Q: What does OFR2 give for Ca2LaSi6 in P6/mmm?
A: The average volume per atom is 20.6 Å³ per atom.

Task: estimate the MACE-MPA-0 (machine-learned potential) result for ordered ScTa0.5Nb0.5Ge in P-4m2, no. 115 (remark: doubtful: the cell is unstable against strain in DFT).
Answer: B0 117 GPa

Task: estimate the r2SCAN meta-GGA result for ordered Cd0.25Hg0.75SnSe in P3m1, no. 156.
Answer: computed energy band gap 0.00 eV

Q: What does MACE-MPA-0+D3(BJ) (machine-learned potential) give for ThOI2 in Cm?
A: The average volume per atom is 28.4 Å³ per atom.

Q: What does SevenNet-l3i5 (machine-learned potential) give for magnesium zinc phosphide (MgZn2P2) in P-3m1, no. 164?
A: The arithmetic mean of the Voigt and Reuss shear moduli is 17.95 GPa, the E_Hill is 49.68 GPa, the elastic tensor component C11 is 120.2 GPa, the elastic tensor component C12 is 61.54 GPa, the elastic tensor component C13 is 42.33 GPa and the elastic tensor component C33 is 113.4 GPa.

Task: estimate the GGA-PBEsol result for ordered Sr2PCl0.5Br0.5 in P2/m, no. 10.
Answer: average volume per atom 29.9 Å³ per atom

Task: estimate the WC result for BaAu2SiTe3Se in P1, no. 1 (uniaxial strain ∥ [100]: -1.6%).
Answer: computed minimum direct band gap 0.739 eV

Q: What does DFT-LDA give for MgPbSSe in P-6m2, no. 187?
A: The B0 is 66 GPa.

Task: estimate the r2SCAN meta-GGA result for Zr2HfC3 in Immm.
Answer: intrinsic resistivity at 300 K 16.7 micro-ohm cm

Task: estimate the r2SCAN meta-GGA result for the Hf-Pt-Pd-Cu compound HfPtPdCu in I-4m2, no. 119 ((001) in-plane biaxial strain of +1.6%).
Answer: a-axis lattice constant 4.050 Å, c lattice constant 7.597 Å, crystallographic density Dx 14.49 g cm⁻³, nearest-neighbor distance averaged over all atoms 2.776 Å, shortest Pt–X distance (X in the first shell) 2.776 Å and maximum first-shell Pt–neighbour separation r_max 2.864 Å

Q: What does PBEsol+U give for LiAg3TiSe2S2 in Cmm2?
A: The orientationally averaged electronic relative permittivity εr,∞ is 6.521 and the long-wavelength refractive index n∞ averaged over polarisation directions is 2.554.

Task: estimate the HISS result for Ba2CaB2Se6 in C2/m, no. 12.
Answer: electron band mass 0.77 m_0

Q: What does optB88-vdW give for La2Au2S5O in P1, no. 1 (remark: doubtful)?
A: The reciprocal of the direction-averaged inverse hole effective mass is 1.762 m_0.

Q: What does SevenNet-0 (machine-learned potential) give for double perovskite strontium aluminum tantalate in Fm-3m, no. 225?
A: The average volume per atom is 12.1 Å³ per atom.

Q: What does r2SCAN meta-GGA give for ordered Ga0.25Al0.75As0.5Sb0.5 in Cm, no. 8?
A: The computed energy band gap is 0.89 eV.

Q: What does GGA-PBEsol give for Y3GaSe2 in Immm (-2% biaxial strain in the (001) plane)?
A: The density of states within about 0.2 eV of the Fermi energy is 0.220 states/eV per atom, the strain-induced change in total energy is 8.778 meV atom⁻¹ and the mean in-plane normal stress in the tension-positive convention is -3.061 GPa.